Calculated properties

formula & system & method & remark & result \\
\hline
GeSe$_{2}$ glass & one N2 molecule, at one cell's bottleneck, centred 2.51 Å from the nearest atom of the undisturbed glass, closest contact N to Se 3.03 Å & r²SCAN+rVV10 & not checked against measurements; a learned potential made the glass; the top is approximate, as no saddle converged & permeation barrier (highest point on the lowest-barrier path through the glass, relative to the free gas) 0.54 eV; percolation barrier for diffusion through the glass, measured from the deepest site 0.77 eV; ΔZPE (permeation barrier) 0.03 eV \\
amorphous LaAlO3 & one Ar atom, at one cell's bottleneck, in a ring of 1 Al, 4 La and 5 O atoms, centred 1.65 Å from the nearest atom of the undisturbed glass, closest contact Ar to O 2.60 Å & PBE0-D3(BJ) on r²SCAN+rVV10 geometries & not checked against measurements; a learned potential made the glass; bonds of the glass change & permeation barrier (highest point on the lowest-barrier path through the glass, relative to the free gas) 2.49 eV; percolation barrier for diffusion through the glass, measured from the deepest site 1.69 eV \\
As$_{2}$Se$_{3}$ glass & one NO molecule, at one cell's bottleneck, centred 2.4 Å from the nearest atom of the undisturbed glass, closest contact N to Se 2.61 Å & rev-vdW-DF2 on r²SCAN+rVV10 geometries & not checked against measurements; a learned potential made the glass; the search can miss sites where the gas takes an electron or reacts & permeation barrier (highest point on the lowest-barrier path through the glass, relative to the free gas) 0.39 eV; percolation barrier for diffusion through the glass, measured from the deepest site 0.83 eV \\
MgAl$_{2}$O$_{4}$ glass & one Kr atom, at one cell's bottleneck, in a ring of 5 Al and 5 O atoms, centred 1.59 Å from the nearest atom of the undisturbed glass, closest contact Kr to O 2.54 Å & r²SCAN+rVV10 & not checked against measurements; a learned potential made the glass; bonds of the glass change; a lower path may be missing; the top is approximate, as no saddle converged & permeation barrier (highest point on the lowest-barrier path through the glass, relative to the free gas) 5.22 eV; percolation barrier for diffusion through the glass, measured from the deepest site 4.05 eV; ΔZPE (permeation barrier) 0.03 eV \\
ZrSiO$_{4}$ glass & one Ne atom, at one cell's bottleneck, in a ring of 5 Zr, 4 Si and 9 O atoms, centred 2.06 Å from the nearest atom of the undisturbed glass, closest contact Ne to O 2.34 Å & r²SCAN+rVV10 & not checked against measurements; a learned potential made the glass & permeation barrier (highest point on the lowest-barrier path through the glass, relative to the free gas) 0.77 eV; percolation barrier for diffusion through the glass, measured from the deepest site 0.80 eV; ΔZPE (permeation barrier) 0.03 eV \\
Na$_{2}$Si$_{2}$O$_{5}$ glass & one triplet O2 molecule, at one cell's bottleneck, in a ring of 4 Na, 2 Si and 6 O atoms, centred 1.42 Å from the nearest atom of the undisturbed glass, closest contact O to O 2.56 Å & r²SCAN on r²SCAN+rVV10 geometries & not checked against measurements; a learned potential made the glass; bonds of the glass change; the search can miss sites where the gas takes an electron or reacts & permeation barrier (highest point on the lowest-barrier path through the glass, relative to the free gas) 1.01 eV; percolation barrier for diffusion through the glass, measured from the deepest site 1.12 eV \\
TiSi$_{2}$O$_{6}$ glass & one Ar atom, at one cell's bottleneck, in a ring of 3 Ti, 3 Si and 6 O atoms, centred 2.11 Å from the nearest atom of the undisturbed glass, closest contact Ar to O 2.64 Å & rev-vdW-DF2 on r²SCAN+rVV10 geometries & not checked against measurements; a learned potential made the glass & permeation barrier (highest point on the lowest-barrier path through the glass, relative to the free gas) 1.63 eV; percolation barrier for diffusion through the glass, measured from the deepest site 1.87 eV \\
Hf$_{2}$Si$_{2}$O$_{5}$N$_{2}$ glass & one H2 molecule, at one cell's bottleneck, in a ring of 3 Hf, 2 Si, 1 N and 4 O atoms, centred 1.57 Å from the nearest atom of the undisturbed glass, closest contact H to O 1.69 Å & r²SCAN+rVV10 & not checked against measurements; a learned potential made the glass; bonds of the glass change & permeation barrier (highest point on the lowest-barrier path through the glass, relative to the free gas) 1.67 eV; percolation barrier for diffusion through the glass, measured from the deepest site 1.96 eV; ΔZPE (permeation barrier) 0.20 eV \\
amorphous SiOₓ with x = 1.75 (modelled as Si40O70) & one triplet O2 molecule, at one cell's bottleneck, in a ring of 8 Si and 8 O atoms, centred 2.3 Å from the nearest atom of the undisturbed glass, closest contact O to O 2.65 Å & r²SCAN+rVV10 & not checked against measurements; the glass is a bond-switching model; the search can miss sites where the gas takes an electron or reacts & permeation barrier (highest point on the lowest-barrier path through the glass, relative to the free gas) 0.08 eV; percolation barrier for diffusion through the glass, measured from the deepest site 0.39 eV; ΔZPE (permeation barrier) 0.04 eV \\
Nb$_{2}$O$_{5}$ glass & one Kr atom, at one cell's bottleneck, in a ring of 6 Nb and 6 O atoms, centred 1.84 Å from the nearest atom of the undisturbed glass, closest contact Kr to O 2.70 Å & r²SCAN on r²SCAN+rVV10 geometries & not checked against measurements; a learned potential made the glass & permeation barrier (highest point on the lowest-barrier path through the glass, relative to the free gas) 2.78 eV; percolation barrier for diffusion through the glass, measured from the deepest site 2.12 eV \\
Ga$_{2}$O$_{3}$ glass & one N2 molecule, at one cell's bottleneck, in a ring of 5 Ga and 5 O atoms, centred 1.68 Å from the nearest atom of the undisturbed glass, closest contact N to O 2.17 Å & r²SCAN+rVV10 & not checked against measurements; a learned potential made the glass; for the intact gas, which may also react with the glass; a lower path may be missing & permeation barrier (highest point on the lowest-barrier path through the glass, relative to the free gas) 4.32 eV; percolation barrier for diffusion through the glass, measured from the deepest site 3.54 eV; ΔZPE (permeation barrier) 0.08 eV \\
GeS$_{2}$ glass & one Ne atom, at one cell's bottleneck, centred 2.5 Å from the nearest atom of the undisturbed glass, closest contact Ne to S 2.80 Å & r²SCAN on r²SCAN+rVV10 geometries & not checked against measurements; a learned potential made the glass; the top is approximate, as no saddle converged & permeation barrier (highest point on the lowest-barrier path through the glass, relative to the free gas) 0.40 eV; percolation barrier for diffusion through the glass, measured from the deepest site 0.45 eV \\
amorphous Si2N2O & one H2O molecule, at one cell's bottleneck, in a ring of 6 Si, 4 N and 2 O atoms, centred 1.89 Å from the nearest atom of the undisturbed glass, closest contact H to O 1.29 Å & rev-vdW-DF2 on r²SCAN+rVV10 geometries & not checked against measurements; a learned potential made the glass; for the intact gas, which may also react with the glass & permeation barrier (highest point on the lowest-barrier path through the glass, relative to the free gas) 2.76 eV; percolation barrier for diffusion through the glass, measured from the deepest site 3.39 eV \\
amorphous ZrO2 & one triplet O2 molecule, at one cell's bottleneck, centred 1.53 Å from the nearest atom of the undisturbed glass, closest contact O to Zr 2.12 Å & r²SCAN+rVV10 & not checked against measurements; a learned potential made the glass; bonds of the glass change; the search can miss sites where the gas takes an electron or reacts; for the intact gas, which may also react with the glass; the gas reacts beyond the saddle; a lower path may be missing & permeation barrier (highest point on the lowest-barrier path through the glass, relative to the free gas) 4.20 eV; ΔZPE (permeation barrier) 0.07 eV \\
hydrogenated amorphous silicon carbonitride (a-SiCN:H, 21 at.% H, Si$_{46}$N$_{32}$C$_{26}$H$_{28}$ cell) & one CH4 molecule, at one cell's bottleneck, in a ring of 9 Si, 4 C and 5 N atoms, centred 1.18 Å from the nearest atom of the undisturbed glass, closest contact H to H 1.65 Å & r²SCAN on r²SCAN+rVV10 geometries & not checked against measurements; the glass is a bond-switching model; for the intact gas, which may also react with the glass & permeation barrier (highest point on the lowest-barrier path through the glass, relative to the free gas) 3.21 eV; percolation barrier for diffusion through the glass, measured from the deepest site 2.67 eV \\
SnO$_{2}$ glass & one Kr atom, at one cell's bottleneck, centred 1.55 Å from the nearest atom of the undisturbed glass, closest contact Kr to O 2.51 Å & r²SCAN on r²SCAN+rVV10 geometries & not checked against measurements; a learned potential made the glass; bonds of the glass change; what the saddle joins is unconfirmed; one of the path's saddles is unconfirmed, so the barrier may be too low; a lower path may be missing; the top is approximate, as no saddle converged & permeation barrier (highest point on the lowest-barrier path through the glass, relative to the free gas) 7.02 eV; percolation barrier for diffusion through the glass, measured from the deepest site 3.53 eV \\
Y$_{2}$Si$_{2}$O$_{7}$ glass & one Ar atom, at one cell's bottleneck, in a ring of 2 Y, 3 Si and 5 O atoms, centred 1.68 Å from the nearest atom of the undisturbed glass, closest contact Ar to O 2.43 Å & r²SCAN on r²SCAN+rVV10 geometries & not checked against measurements; a learned potential made the glass & permeation barrier (highest point on the lowest-barrier path through the glass, relative to the free gas) 3.25 eV; percolation barrier for diffusion through the glass, measured from the deepest site 2.54 eV \\
hydrogenated amorphous silicon carbonitride (a-SiCN:H, 39 at.% H, Si$_{36}$N$_{22}$C$_{28}$H$_{54}$ cell) & one CO2 molecule, at one cell's bottleneck, in a ring of 14 Si, 8 C and 6 N atoms, centred 1.98 Å from the nearest atom of the undisturbed glass, closest contact O to H 2.27 Å & PBE0-D3(BJ) on r²SCAN+rVV10 geometries & not checked against measurements; the glass is a bond-switching model; for the intact gas, which may also react with the glass & permeation barrier (highest point on the lowest-barrier path through the glass, relative to the free gas) 0.22 eV; percolation barrier for diffusion through the glass, measured from the deepest site 0.65 eV \\